Calculated properties

HSE06 run on H_i near the o-HfO2(100)/a-SiO2 interface, site 4.0 Å deep in the orthorhombic HfO2 from interface 2, bound to 1 O (charge +1) or to 3 Hf (charge -2) (remark: one site in one model; a metastable level; the H stays a proton, with its electrons on the stack's own atoms; this method missed its lab check) finished: ε(+1/0) above the valence band of orthorhombic-phase HfO2 = 5.22 eV, (+1/0) charge transition level relative to the o-HfO2 CBM, measured downward = 0.81 eV, (+1/0) charge transition level above the a-SiO2 VBM = 5.62 eV, CTL (+1/0) depth below the a-SiO2 CBM = 1.85 eV, ε(0/-1) above the valence band of orthorhombic-phase HfO2 = 2.35 eV, (0/-1) charge transition level relative to the o-HfO2 CBM, measured downward = 3.69 eV
TASK run on an O vacancy near the interface of orthorhombic HfO2(100) on amorphous Al2O3, 5.9 Å into the orthorhombic HfO2 from interface 1, at a site bonded to 3 Hf (remark: one site in one model; a metastable level in HSE06; the defect moves or rebonds away from this site; the same calculation in HSE06 missed its lab check) finished: ε(+2/+1) above the valence band of orthorhombic-phase HfO2 = 5.17 eV